Formula	Space group	System	Theory	Result
CsLiSnAs2	C2/m, monoclinic	-	r²SCAN+rVV10 shifted to the HSE06 gap	refractive index at long wavelengths 2.88; electronic permittivity 8.27; refractive index at 589 nm 3.04; birefringence at long wavelengths 0.426; birefringence at 589 nm 0.275; onset of direct absorption at 1 per μm 0.81 eV
Tl2Zn3RuF12	R-3m, rhombohedral	-	r²SCAN	electrons per atom (filled shells, Tl 6s) 1.9; band centre from the valence band top (filled shells, Tl 6s) -3.62 eV; electrons per atom (filled shells, Tl 6p) 0.3; band centre from the valence band top (filled shells, Tl 6p) -4.00 eV; electrons per atom (filled shells, Zn 3d) 9.9; band centre from the valence band top (filled shells, Zn 3d) -4.25 eV
CrAlB4	Immm, orthorhombic	-	r²SCAN	largest spin moment within a sphere 2.12 μB
MgRhPt3	Cmcm, orthorhombic	-	r²SCAN	states at Fermi level with spin-orbit coupling 0.73 per eV per atom; cohesive energy with spin-orbit coupling 4.88 eV/atom
RhPtAg	P4/nmm, tetragonal	-	r²SCAN	mean Bader charge (Rh) 0.13 e; mean Bader charge (Pt) -0.26 e; mean Bader charge (Ag) 0.13 e
FeH3C4PO4	Cc, monoclinic	Fe-57 Moessbauer spectrometry	r²SCAN+rVV10	isomer shift against α-iron (Fe) -0.32 mm/s; quadrupole splitting (Fe) 2.15 mm/s; field gradient Vzz (Fe) 12.9 ×10²¹ V/m²; field gradient's asymmetry (Fe) 0.08
LiCeBr5	C2/c, monoclinic	-	r²SCAN + SOC	r2SCAN gap with the coupling 1.14 eV
Sc6RuP2	P-62m, hexagonal	-	r²SCAN	electrons per atom (filled shells, Sc 3d) 1.9; band centre from the Fermi level (filled shells, Sc 3d) -1.91 eV; electrons per atom (filled shells, Ru 4d) 7.5; band centre from the Fermi level (filled shells, Ru 4d) -2.49 eV; electrons per atom (filled shells, P 3p) 4.1; band centre from the Fermi level (filled shells, P 3p) -3.69 eV
LaYNiCu	Amm2, orthorhombic	-	r²SCAN	interband ε2 (0.5 eV) 81; interband ε2 (0.75 eV) 57; interband ε2 (1 eV) 34; interband ε2 (1.25 eV) 22; interband ε2 (1.5 eV) 20; interband ε2 (2 eV) 17
Hg7CdH12	P-1, triclinic	-	r²SCAN	mean Bader charge (Hg) -0.02 e; mean Bader charge (Cd) 0.33 e; mean Bader charge (H) -0.01 e
MgPd6Cu2	P-3m1, trigonal	-	r²SCAN	formation energy -0.22 eV per atom
AgCd2GaSe4	Cm, monoclinic	-	r²SCAN+rVV10	nearest neighbours (Ga–Se) 2.36 Å; nearest neighbours (Cd–Se) 2.56 Å; nearest neighbours (Ag–Se) 2.61 Å
ZrAgSn2	P4/nmm	-	r²SCAN	states at the Fermi level per eV per atom of its element (Zr 4d) 1.03; states at the Fermi level per eV per atom of its element (Ag 4d) 0.067; states at the Fermi level per eV per atom of its element (Sn 5s) 0.028; states at the Fermi level per eV per atom of its element (Sn 5p) 0.28
WNiRhPt3	Cmcm, orthorhombic	-	r²SCAN	net magnetic moment 0.00 μB per atom
Pb2GeSbS5	Cmc21	121Sb Mössbauer spectrum	r²SCAN+rVV10	isomer shift against InSb (Sb) -6.82 mm/s; quadrupole coupling (Sb) 6.64 mm/s; field gradient Vzz (Sb) -15.1 ×10²¹ V/m²; field gradient's asymmetry (Sb) 0.56
TiCr5	Cmmm	-	r²SCAN	nearest neighbours (Cr–Cr) 2.56 Å; nearest neighbours (Ti–Cr) 2.61 Å
RbNbH2Cl8	P-1, triclinic	-	r²SCAN + SOC	valence spin splitting 0.00 meV; valence spin splitting coefficient α 0.00 eV Å; conduction spin splitting 0.00 meV; conduction spin splitting coefficient α 0.00 eV Å
RaGeF6	R-3, rhombohedral	-	r²SCAN shifted to the HSE06 gap	refractive index at 589 nm (across c) 1.50; refractive index at 589 nm (along c) 1.52
Hf3Ti2Zn3	Immm, orthorhombic	-	r²SCAN	site moments (Ti) 0.57 μB
BaLa2In2O7	P42/mnm, tetragonal	-	r²SCAN	mean electron effective mass 0.43 electron masses
Ca3Co2H12	P-3m1, trigonal	-	r²SCAN	formation energy -0.50 eV per atom
ScCoZn	Imma, orthorhombic	-	r²SCAN	log moment slope with log volume 1.11; hydrostatic bulk modulus 110 GPa
Tl5BiF8	R-3m	-	r²SCAN	energy above hull 85 meV/atom; cohesive energy 3.43 eV/atom; density 6.73 g/cm³; formation energy with spin-orbit coupling -1.908 eV/atom
La5Cu4Zn	P4/mmm, tetragonal	-	r²SCAN	electrons per atom (filled shells, Zn 3d) 9.9; band centre from the Fermi level (filled shells, Zn 3d) -7.22 eV
La6FeNiIn2	I4mm, tetragonal	-	r²SCAN	density 6.48 g/cm³
NaHg(SO4)F	C2/c, monoclinic	-	r²SCAN	energy above hull 30 meV/atom; cohesive energy 3.65 eV/atom; density 5.05 g/cm³; formation energy with spin-orbit coupling -1.555 eV/atom
TaNbVRh	P4mm	-	r²SCAN	width of hyperbolic range 0.00 eV; mean interband ε2 from 800 to 2500 nm 58
La3Ir3Si7	Amm2, orthorhombic	-	r²SCAN	elastic constant (C44) 62.4 GPa; elastic constant (C55) 66.5 GPa; elastic constant (C66) 54.2 GPa
LiBaB9O15	R3c, rhombohedral	-	r²SCAN	electrons per atom (filled shells, Ba 5p) 6.0; band centre from the valence band top (filled shells, Ba 5p) -9.91 eV; electrons per atom (filled shells, B 2p) 1.1; band centre from the valence band top (filled shells, B 2p) -4.79 eV; electrons per atom (filled shells, O 2p) 4.9; band centre from the valence band top (filled shells, O 2p) -2.92 eV
V4Cr3Fe2	P-3m1	-	r²SCAN	states at the Fermi level per eV per atom of its element (V 3d) 0.78; states at the Fermi level per eV per atom of its element (Cr 3d) 0.47; states at the Fermi level per eV per atom of its element (Fe 3d) 0.54
VTe3	P21/m	-	r²SCAN+rVV10	net magnetic moment 0.00 μB per atom
MgGe4V2O12	P1, triclinic	-	r²SCAN+U	electron density of states mass 9.7 m_e; effective density of conduction states at 300 K 7.5e+20 per cm³; distance to the next conduction band of its spin 0.04 eV; hole mass 18 m_e; hole density of states mass 12 m_e; effective density of valence states at 300 K 1e+21 per cm³